DFT results

With r2SCAN+rVV10, we obtain for rubidium dysprosium uranium sulfide (Rb2Dy2US6) in C2/m, no. 12 a me* (3° from [100]) of 15 m0 and an effective electron mass in the b direction of 28 m0.

With r2SCAN+U+rVV10, we obtain for NiPdCl6 in P-31c an electron mass m* in the basal (ab) plane of 5.5 m0 and a c-axis electron effective mass of 3.6 m0.

With r2SCAN+rVV10, we obtain for Cs3Nb2AsSe11 in Cc, no. 9 an effective electron mass at 7° to the [10−1] direction of 0.84 m0, an effective electron mass at 16° to the [101] direction of 4.6 m0 and an effective electron mass in the b direction of 7.3 m0.

With r2SCAN+rVV10, we obtain for lithium iodide in P6_3/mmc, no. 194 an electron mass m* in the basal (ab) plane of 0.53 m0 and a c-axis electron effective mass of 0.36 m0.

With r2SCAN+rVV10, we obtain for Na4HgP2 in R-3m an electron mass m* in the basal (ab) plane of 0.60 m0 and a c-axis electron effective mass of 1.1 m0.

With r2SCAN+rVV10, we obtain for AgPuH2Br8 in P-1, no. 2 an electron effective mass at 5° from the normal to the ac plane of 2.0 m0, a me* (5° from [100]) of 2.9 m0 and a c-axis electron effective mass of 22 m0.

With DFT-r2SCAN, we obtain for barium bismuth vanadium oxide (Ba2BiV3O11) in P2_1/c, no. 14 an effective electron mass in the b direction of 3.3 m0, a c-axis electron effective mass of 4.7 m0 and an electron effective mass m* parallel to the reciprocal axis a* of 34 m0.

Calculations on zinc beryllium sulfide (ZnBe2S3) in Fdd2, no. 43 with DFT-r2SCAN yield an effective electron mass in the b direction of 0.31 m0, a me*[100] of 0.34 m0 and a c-axis electron effective mass of 0.79 m0.